Computed values

## C20F18 (space group C2)
rVV10 results
remark: without LO-TO splitting
top zone-centre optical mode: 1619 1/cm

## CdAsI (space group P21/m), -3% biaxial strain in the (001) plane
rVV10 results
DOS near E_F (about ±0.2 eV): 0.172 states/eV per atom
elastic strain energy: 7.967 meV per atom
avg. in-plane stress (+ = tension): -1.261 GPa

## Ga3N2P (space group R3)
DFT (r2SCAN) results
E_f: -0.39 eV atom⁻¹

## Co3RuGe3Si (space group R3)
DFT (PBEsol) results
unit-cell parameter a: 6.539 angstrom
cell length c: 7.942 angstrom
crystal density: 8.874 g/cm^3
average nearest-neighbor distance ⟨d_NN⟩: 2.331 angstrom

## Mo2W2SeTe7 (space group P3m1), under uniaxial strain of +1% in the [1-100] direction
r2SCAN+rVV10 results
computed minimum direct band gap: 0.533 eV

## Hf5SSe9 (space group P3m1)
rVV10 results
E_f: -1.32 eV atom⁻¹

## Ga4InPAs4 (space group R3m)
DFT (r2SCAN) results
E_f: -0.42 eV atom⁻¹

## GaCoV2 (space group Immm)
PET-OMat-S (machine-learned potential) results
E_f: -0.22 eV atom⁻¹

## Al4MoNb3 (space group Amm2)
DFT (PBEsol) results
crystal density: 6.079 g/cm^3
average nearest-neighbor distance ⟨d_NN⟩: 2.724 angstrom

## WSSe (space group P3m1)
r2SCAN+D3(BJ) results
mean atomic volume: 19.2 Å^3/atom

## InMn2CuS4 (space group I-42m), fixed CuMn2InSe4 cell
DFT (PBEsol) results
electron effective mass: 0.27 m₀

## InSc2YN4 (space group Pmmm)
DFT (r2SCAN) results
mean atomic volume: 12.6 Å^3/atom

## Ba2AuAg3Ge4 (space group P-4m2)
DFT (PBEsol) results
mean atomic volume: 22.3 Å^3/atom

## MoNb2Si2 (space group P4/mbm)
TPSS results
computed electronic band gap: 0.00 eV

## SrNb2O6 (space group P-31m), -2.4% biaxial strain in the (0001) plane
hybrid DFT (HSE06) results
remark: doubtful
directional harmonic mean hole mass ⟨1/m_h*⟩⁻¹: 1.371 m₀

## CrAgLiO4 (space group I-4), under uniaxial strain of +3.6% in the [001] direction
DFT (r2SCAN) results
mean atomic volume: 14.5 Å^3/atom

## LuCu2As2 (space group P-3m1)
DFT (PBEsol) results
mean atomic volume: 17.5 Å^3/atom

## Pd2Ti2GeSi (space group Pmc21)
DFT (r2SCAN) results
E_f: -0.81 eV atom⁻¹

## Sn5GaMg4 (space group P4/mmm)
DFT (PBEsol) results
bulk modulus B: 50 GPa

## Zn2Pt4Sc3 (space group C2/m)
DFT (r2SCAN) results
Debye temperature Θ_D from the average sound velocity: 248.1 K

## HgCdS2 (space group Pna21), (001) plane strained biaxially by -1.5%
r2SCAN+SOC results
directional harmonic mean hole mass ⟨1/m_h*⟩⁻¹: 0.358 m₀

## C6H9N3S2 (space group P21), under 1 GPa pressure
GW (G0W0@r2SCAN) results
computed minimum direct band gap: 3.734 eV

## CaBi2O6 (space group P-31m), +1% biaxial strain in the (10-10) plane
hybrid DFT (HSE06) results
remark: doubtful: two programs disagree under PBEsol
computed electronic band gap: 2.74 eV

## Al4Ni2RuPt (space group Amm2)
MACE-MPA-0 (machine-learned potential) results
softest optical mode frequency at q = 0 (negative if unstable): 94.74 1/cm

## AlCu4Mg3 (space group I4/mmm)
hybrid DFT (HSE06) results
computed electronic band gap: 0.00 eV

## C8H12N4 (space group P-1), under uniaxial strain of +1.2% in the [001] direction
rVV10 results
elastic strain energy: 0.064 meV per atom
applied uniaxial stress (σ > 0 for tension): 0.184 GPa

## B5Al3N4As4 (space group R3m)
MS-B86bl results
DOS near E_F (about ±0.4 eV): 0.143 states/eV per atom

## Sn2CdSe3 (space group I4/mmm)
DFT (r2SCAN) results
E_f: -0.48 eV atom⁻¹

## Cr8Ru (space group I4/mmm)
GAM results
computed electronic band gap: 0.00 eV

## Al4PtNiCo4Ir2Ti4 (space group I-42m), under uniaxial strain of +1% in the [001] direction
DFT (r2SCAN) results
DOS near E_F (about ±0.4 eV): 0.332 states/eV per atom
spin polarization near E_F: 71.12 %
maximum atom-resolved spin moment: 1.460 μB
elastic strain energy: 0.698 meV per atom
applied uniaxial stress (σ > 0 for tension): 1.814 GPa

## Mg2Sn2PbTe5 (space group I4mm)
hybrid DFT (HSE06) results
unit-cell parameter a: 4.440 angstrom
cell length c: 30.89 angstrom
crystal density: 6.170 g/cm^3
average nearest-neighbor distance ⟨d_NN⟩: 2.996 angstrom
shortest center-to-vertex distance in the Pb coordination polyhedron: 3.141 angstrom
longest Pb–neighbour distance in the first coordination sphere: 3.234 angstrom

## LiCaFeO3 (space group C2)
r2SCAN0 results
maximum atom-resolved spin moment: 4.233 μB